Calculations on tetragonal ScRh2Si2 (I4/mmm) (cell parameters taken from ScCu2Si2) with LDA yield a D(E) averaged from about 0.2 eV below to about 0.2 eV above EF of 0.407 states/eV per atom. With HSE06, we obtain for tetragonal Mo5W (P4/mmm) (cell parameters taken from Ta5W) a computed E_gap of 0.00 eV. Calculations on AuCu I (-0.8% [001] uniaxial strain) with N12 yield a softest optical mode frequency at q = 0 (negative if unstable) of 161.6 1/cm. Calculations on monoclinic Mg3Te2S (Cc) ((001)-plane biaxial strain: +0.75%) with r²SCAN yield a computed E_gap of 2.86 eV.